Calculated properties

Crystal  System  Theory  Remark  Gibbs energy of the product complex relative to the separated reactants (25 °C) [kJ/mol]
Si nitride Si-N bond cleavage by F⁻ (SiF3-NHSiH3 cluster, water as solvent)  1 further explicit water, etchant at 1 mol/L, associative path  LC-ωPBE-D3(BJ)/SMD//B3LYP-D4  this method missed its lab check; with so few waters the separated reactants lie too high, so the etchant seems too reactive  -83.2
Si-C bond breaking by HF2⁻ in the water-solvated SiF3-CH3 cluster model of a low-permittivity organosilicate  extra explicit waters: 3, etchant: 1 M, mechanism: associative  DLPNO-CCSD(T)/CBS//B3LYP-D4 plus ωB97M-V/SMD solvation  this method missed its lab check  -97.5
aqueous cleavage of the Hf-O bond of Hf(OH)3-OY(OH)2(H2O) (a cluster model of doped or mixed HfO2) by acid hydrolysis with H3O⁺  3 more waters included explicitly, 1 mol dm⁻³ etchant, proceeds by hydrolysis  ωB97M-V/SMD//B3LYP-D4  this method missed its lab check; a structure keeps a stray imaginary mode; includes the metal's uptake of water; the metal may hold too few waters; forms with a further bridge, which can be much lower, were left out  -129.3
Si-N bond scission by aqueous HF in Si(NH2)(OH)2-NHSiH3 (a model cluster for Si3N4)  extra explicit waters: 3, etchant: 1 M, mechanism: associative  LC-ωPBE-D3(BJ)/SMD//B3LYP-D4  this method missed its lab check  -71.5
Si(OSiH3)2F–OSiH3 + H2O (aqueous Si–O cleavage assisted by H2SO4, SiO2 cluster model)  3 additional explicit water molecules, 1 M preassociated etchant, associative pathway  LC-ωPBE-D3(BJ)/SMD//B3LYP-D4  this method missed its lab check  42.7
aqueous cleavage of the Si-O bond of SiF3-OB(OH)3⁻ (a cluster model of borosilicate glass) by water  microsolvated by 3 additional waters, in pure water, associative channel  r2SCAN-D4/SMD//B3LYP-D4  this method missed its lab check  -7.8
HCl-induced Al–O bond scission in Al(OH)2(H2O)-OSi(OH)3 (a cluster representing aluminum silicate) in water  3 additional explicit water molecules, 1 M preassociated etchant, incoming ligand binds to the metal first  PBE0-D3(BJ)/SMD//B3LYP-D4  this method missed its lab check; includes the metal's uptake of water; the metal may hold too few waters; forms with a further bridge, which can be much lower, were left out  -15.3
wet-etch step in which OH⁻(aq) breaks the Si-Si bond of SiH2(OH)-Si(SiH3)2GeH3 (cluster model of SiGe)  extra explicit waters: 3, etchant: 1 M, mechanism: associative  LC-ωPBE-D3(BJ)/SMD//B3LYP-D4  this method missed its lab check  -79.0
HF-mediated Si–Sn bond scission in the SiGeSn model cluster Si(OH)3-SnH3 in water  extra explicit waters: 3, etchant: 1 M, mechanism: associative  PBE0-D3(BJ)/SMD//B3LYP-D4  this method missed its lab check  -82.5
aqueous-phase Ge–H bond breaking by F⁻ attack on a Ge(GeH3)(OH)2–H cluster representing germanium  extra explicit waters: 3, etchant: 1 M, mechanism: associative  ωB97M-V/SMD//B3LYP-D4  this method missed its lab check  8.8
aqueous-phase reaction SiH3-SiH3 + OH⁻ (Si–Si cleavage, Si cluster model)  extra explicit waters: 3, etchant: 1 M, mechanism: associative  PBE0-D3(BJ)/SMD//B3LYP-D4  this method missed its lab check  -54.1
the aqueous cleavage of the Si-Si bond of Si(SiH3)(OH)2-SiH3 (a cluster model of silicon) by F⁻  3 further explicit waters, etchant at 1 mol/L, associative path  DLPNO-CCSD(T)/CBS//B3LYP-D4 plus ωB97M-V/SMD solvation  this method missed its lab check  -85.3
aqueous cleavage of the Si-O bond of Si(OH)-O at a corner of the prism Si6O9, on the edge between its two triangles, whose other corners bear H (a cluster model of SiO2) by HF  extra explicit waters: 3, etchant: 1 M, mechanism: associative  PBE0-D3(BJ)/SMD//B3LYP-D4  this method missed its lab check  8.5
Si–Si bond rupture in aqueous medium with F⁻ as the etching species (silicon represented by the cluster SiH2(OH)–SiH2SiH3)  extra explicit waters: 3, etchant: 1 M, mechanism: associative  PBE0-D3(BJ)/SMD//B3LYP-D4  this method missed its lab check  -43.6
splitting of Si(OSiH3)3-OH (model cluster for SiO2) at its Si–O bond by aqueous HF with two etchant molecules taking part  3 additional explicit water molecules, 1 M preassociated etchant, associative pathway  LC-ωPBE-D3(BJ)/SMD//B3LYP-D4  this method missed its lab check  16.5
ethylenediamine-promoted aqueous Si-Si hydrolysis in Si(SiH3)2(OH)-SiH3 (Si cluster model)  extra explicit waters: 3, etchant: 1 M, mechanism: associative  r2SCAN-D4/SMD//B3LYP-D4  this method missed its lab check  -81.3